{"formula": "NbSnF7", "sg": "P21/m, No. 11", "xc": "r²SCAN+rVV10", "effective mass of electrons [m_e]": 7.30}
{"formula": "CuAu2GeTe4", "sg": "I-4", "xc": "r²SCAN+rVV10", "mean atoms-in-molecules (AIM) basin volume for Cu [Å³]": 16.6, "mean atoms-in-molecules (AIM) basin volume for Au [Å³]": 28.1, "mean atoms-in-molecules (AIM) basin volume for Ge [Å³]": 21.5, "mean atoms-in-molecules (AIM) basin volume for Te [Å³]": 32.9}
{"formula": "GaRh9W2", "sg": "P4/mmm, No. 123", "xc": "r²SCAN", "density of electronic states at ε_F [per eV per atom]": 0.54}
{"formula": "LiV2Se4", "sg": "C2/m", "xc": "r²SCAN", "V magnetic moment [Bohr magnetons]": 1.61}
{"formula": "InAu3Pd4", "sg": "I4/mmm, No. 139", "xc": "r²SCAN", "remark": "metallic, and in good metals electrons carry most of the heat", "electronic thermal conductivity from the Wiedemann–Franz law at 300 K [W m⁻¹ K⁻¹]": 150, "bulk modulus divided by modulus of rigidity": 3.72, "longitudinal acoustic velocity [km/s]": 3.90, "transverse sound velocity [km/s]": 1.74, "average sound speed v_avg [km/s]": 1.96, "T_D [K]": 230, "amorphous limit of the lattice thermal conductivity [W m⁻¹ K⁻¹]": 0.64}
{"formula": "BiSc2OsO8", "sg": "Cmmm", "xc": "r²SCAN", "a-axis hole effective mass [m_e]": 11, "hole effective mass along the b axis [m_e]": 11, "m_h* (∥ c) [m_e]": 18}
{"formula": "C12H28N6NiO6", "sg": "P-1", "xc": "r²SCAN+rVV10 shifted to the HSE06 gap", "direct absorption onset at α = 1 μm⁻¹ [eV]": 4.67, "computed absorption onset energy minus bandgap [eV]": 1.08, "direct absorption onset at α = 10 μm⁻¹ [eV]": 5.06, "α_dir(589 nm) [per μm]": 0.00, "limiting efficiency of a 0.5-micrometre-thick solar cell based on the direct absorption spectrum [%]": 0.1}
{"formula": "Hf4CAs2N", "sg": "P-3m1, No. 164", "xc": "r²SCAN", "C_abs/V of a small sphere in water (400–700 nm) [μm²/μm³]": 15, "C_abs/V of a small sphere in water (700–1350 nm) [μm²/μm³]": 5.7}